| Compound | Symmetry | Case | expt. | Method | Result |
|---|---|---|---|---|---|
| HP1-SiS2 | - | - | SiS2 (Ibam): formation enthalpy -250.6 kJ/mol, or -0.8658 eV/atom (298 K) | DFT (r2SCAN) | formation energy -0.8 eV/atom |
| Hf10 N13 | C2/m, #12 | - | - | DFT (r2SCAN) | average volume per atom 13 A^3/atom |
| Ru: the Ru(0001) surface with 1 C, 2 N and 2 H added, structure 787f91 | - | - | - | PBEsol | energy relative to the starting structure -3.81 eV |
| In1 Na1 O2 | R-3m, #166 | - | - | DFT (r2SCAN) | density 5.72 g/cc; formation energy with respect to competing phases -173 meV per atom |
| chalcopyrite CuAlTe2 | - | hydrogen at an interstitial site | - | DFT (r2SCAN) | H–host binding energy for a single guest atom -1.25 eV; partial atomic volume of a single added H atom -2.3 Å^3; change in total magnetization of the cell upon insertion of one H atom 0.00 Bohr magnetons |
| Ti3P-type Ta3Si | - | - | - | DFT (r2SCAN) | average volume per atom 17 A^3/atom |
| InSe: monolayer InSe with 1 F and 2 O added, structure 0bca78 | - | - | - | DFT (r2SCAN) | energy relative to the starting structure -5.87 eV |
| Ca1 Cl6 Cu1 Y1 | P312, #149 | - | - | r2SCAN+rVV10 | net spin moment 0.0 μ_B/atom |
| Cd1 S1 Se1 Zn1 | P3m1, #156 | - | - | r2SCAN+rVV10 | density 5.06 g/cc; formation energy with respect to competing phases 40 meV per atom; E_coh 3.01 eV/atom |
| Ba2Rh5B4 | Fmmm | - | - | DFT (r2SCAN) | formation energy -0.5 eV/atom |
| threefold vacancy beside Sc in HfO2 at Δμ(O) = −1 eV | - | - | - | hybrid DFT (HSE06) | trap depth of the first electron 1.73 eV; relaxation energy E_rel of the first electron 1.18 eV; U_eff 0.617 eV; BE 0.913 eV |
| Au1 Ga1 O2 | R-3m, #166 | - | - | r2SCAN+rVV10 | net spin moment 0.0 μ_B/atom |